Simulation summary

Formula; Symmetry; Functional; Result
RhMn2Te6; P-31m, no. 162; r2SCAN+rVV10; formation energy -0.41 eV per atom
Cd3Ce; Fm-3m, no. 225; r²SCAN; "plasma frequency 4.43 eV; rms Fermi velocity 6.30 ×10⁵ m/s; resistivity times mean free path 16.2 ×10⁻¹⁶ Ω m²"
CuRe2O8·4H2O; P-1, no. 2; r2SCAN+rVV10; formation energy -1.31 eV per atom
CrTl2RbCl6; P21/c, no. 14; r2SCAN+U+rVV10; "energy above hull 37 meV/atom; density 4.44 g/cm³; formation energy with spin-orbit coupling -1.451 eV/atom"
TiTl3F6; Immm, no. 71; r2SCAN+U; mean spins with what they induce (Ti) 1 μB
Ga4InPd; I4/mcm, no. 140; r²SCAN; formation energy -0.17 eV per atom
Cr2EuCeO6; Imm2, no. 44; r2SCAN+U; volume 11.4 Å³ per atom
BiLaOSe2; P4/nmm, no. 129; r2SCAN+rVV10; "electron density of states mass 0.90 m_e; effective density of conduction states at 300 K 2.2e+19 per cm³; distance to the next conduction band 0.00 eV; hole mass 0.23 m_e; hole density of states mass 1.2 m_e; effective density of valence states at 300 K 3.3e+19 per cm³"
Ni2ZnGa; Fm-3m; r²SCAN; bulk modulus 175 GPa
HgS; Pmmn; r2SCAN+rVV10; "mean Bader basin volume (Hg) 24.4 Å³; mean Bader basin volume (S) 25.9 Å³"
Rb2FeF5; Pnma; r2SCAN+U; "energy above hull 0.0 meV/atom; density 4.07 g/cm³"
AuRbCl2; R-3m, no. 166; r2SCAN shifted to the HSE06 gap + SOC; "onset of direct absorption at 1 per μm 5.42 eV; theoretical onset above band gap 0.72 eV; onset of direct absorption at 10 per μm 5.83 eV; direct absorption at 589 nm 0.00 per μm; efficiency of an ideal solar cell 0.5 μm thick by direct absorption 0.0 %"
Ga4Ir3Co; I4/mmm, no. 139; r²SCAN; net magnetic moment 0.00 μB per atom
Pd5Sc; Cmmm, no. 65; r²SCAN; "plasma frequency 4.60 eV; rms Fermi velocity 4.42 ×10⁵ m/s; resistivity times mean free path 11.7 ×10⁻¹⁶ Ω m²; lowest plasma frequency 4.20 eV; highest plasma frequency 4.94 eV; resistivity times mean free path along best axis 10.7 ×10⁻¹⁶ Ω m²"
Ti4Sb2N; Pbam, no. 55; r²SCAN; "quadrupole coupling size (N) 1.04 MHz; highest NQR line (N) 0.864 MHz"
Rb4AgZn3F12; Im-3m; r²SCAN; "site moments (Ag) 0.48 μB; site moments (Zn) 0.03 μB"
Ni4MgB; P6/mmm, no. 191; r²SCAN; "permittivity at 633 nm (ε1) -7.8; permittivity at 633 nm (ε2) 19"
iron monoboride; I41/amd, no. 141; r²SCAN; "reflectance (450 nm) 47 %; reflectance (550 nm) 48 %; reflectance (633 nm) 48 %; reflectance (650 nm) 48 %"
PuAcNa2Se4; P2/m, no. 10; r2SCAN+rVV10; "energy above hull 11 meV/atom; cohesive energy 4.45 eV/atom; density 6.12 g/cm³; formation energy with spin-orbit coupling -1.858 eV/atom"
Ga2Sc5Te; I4/mcm, no. 140; r²SCAN; "mean Bader charge (Sc) 1.26 e; mean Bader charge (Ga) -2.08 e; mean Bader charge (Te) -1.92 e"
K2FrH3; P-3m1, no. 164; r2SCAN+rVV10; "mean Bader basin volume (Fr) 43.0 Å³; mean Bader basin volume (K) 24.4 Å³; mean Bader basin volume (H) 20.4 Å³"
ordered Ba2.5Sr1.5Pt; Ibam, no. 72; r²SCAN; formation energy -0.43 eV per atom
PdMgLiSb; F-43m, no. 216; r²SCAN; theoretical band gap with spin-orbit coupling 0.00 eV
SrCaSn; P21/m; r²SCAN; "hole mass (along b) 0.46 m_e; hole mass (at 2° from a) 0.87 m_e; hole mass (at 2° from the normal to the ab plane) 5.9 m_e"